Simulation summary

formula  symmetry  case  method  remark  result
wurtzite-type GaN with yttrium substituted on 33.3% of the cation sites  -  (0001) film, +3% biaxial strain, one Ga₃₂Y₁₆N₄₈ SQS  r2SCAN+rVV10  not checked against measurements  vL along c at constant D 6.49 km/s
bare C54-TiSi2(001)  -  C atom (in C2H6N; bonded to 3 H and N; one of 2 alike) of reacted Ta(NMe2)5 (split into C8H24N4Ta (on Si and Ti) and C2H6N (on Ti)), coverage 0.64 per nm²  r2SCAN on r2SCAN+rVV10 geometries  the thin slab distorts; the surface is metastable, as it has a lower form; other products may be lower  Bader effective charge of carbon in the ground state 0.33 e; Bader atomic charge q(C) in the core-hole final state, hole charge counted -0.78 e; extra electrons in the adsorbate's Bader volumes with the core hole relative to the ground state (overestimate of charge transfer) 0.51; max–min spread in initial-state C 1s chemical shifts among like atoms 0.11 eV
Pd2Si  P-62m  0.2 at.% excess Pd  RPBE + transition-state theory with r2SCAN vibrations  the same calculation in r2SCAN missed its lab check on diffusion in compounds; the crystal distorts easily, so it may depend on the cell; a lower path may exist  activation energy for net-transport (non-tracer) diffusion of Pd in the basal plane at 300 °C 0.38 eV
amorphous Si₃N₄ film surface with NH₂ and NH site densities of 4.3 and 4.3 nm⁻², respectively  -  reaction NH2* + imidazole → N2C3H3* + NH3, in-plane cell area 1.16 nm²  r2SCAN+rVV10  its edge-sharing tetrahedra may be unusually reactive; one patch of a glass that a learned potential made; other bonds change too; the slab has a lower form  interatomic distance across the newly formed Si–N bond in the relaxed product 1.79 angstrom